Computed values

RPBE predicts that Si diffusion along the Σ7 (321)[-111] symmetric tilt grain boundary in bcc Mo (remark: the same calculation in r2SCAN missed its lab check) has a segregation energy, E<sub>seg</sub>, with respect to the most stable bulk site in Mo (negative for attraction) of -0.91 eV.